We ran DFT (LDA) on B1-phase AlN with Mg occupying 16.7% and Sn occupying 16.7% of cation sites (stress-free, one quasi-random Al32Mg8Sn8N48 cell) (remark: not checked against measurements) and found that its lattice parameter a is 4.163 angstrom. When CaTiO3 perovskite (2 Nd_Ca + 1 Ca vacancy per 8 f.u.) (lowest arrangement found, stress-free, space group Pmm2, pseudocubic axes a ≤ b ≤ c) is calculated with DFT-PBEsol (remark: not checked against measurements), the lattice parameter a is 3.799 angstrom, the length of lattice vector b is 3.810 angstrom, the c lattice parameter is 3.865 angstrom and the volume per formula unit is 55.95 Å³. We ran r²SCAN+rVV10 on (Zn, Sb) co-doped anatase TiO2 (4 Zn_Ti + 8 Sb_Ti in 12 f.u.) (lowest arrangement found, stress-free, space group Cm, the ideal anatase cell's axes a ≤ b) (remark: not checked against measurements) and found that its lattice parameter a is 3.921 angstrom, its length of lattice vector b is 3.942 angstrom, its c lattice parameter is 9.805 angstrom, its volume per formula unit is 37.90 Å³ and its maximum deviation of the cell angles from 90° is 0.3 °. When cubic rocksalt (B1) ZnO doped with lanthanum on 4.17% of the cation sites, charge-balanced by vacancies on 2.08% of the cation sites (stress-free, one quasi-random Zn45La2O48 cell) is calculated with DFT (LDA) (remark: not checked against measurements), the lattice parameter a is 4.265 angstrom. We ran DFT (LDA) on B1-phase Al0.67Sc0.33N with Zn occupying 8.33% and Hf occupying 8.33% of cation sites (stress-free, one quasi-random Al24Sc16Hf4Zn4N48 cell) (remark: not checked against measurements) and found that its lattice parameter a is 4.244 angstrom. When B1-phase AlN with Ca occupying 16.7% and Ge occupying 16.7% of cation sites (stress-free, one quasi-random Al32Ca8Ge8N48 cell) is calculated with DFT (LDA) (remark: not checked against measurements), the lattice parameter a is 4.186 angstrom. We ran DFT-PBEsol on B1-phase AlN with Mg occupying 25% and V occupying 12.5% of cation sites (stress-free, one quasi-random Al30Mg12V6N48 cell) (remark: not checked against measurements) and found that its lattice parameter a is 4.127 angstrom.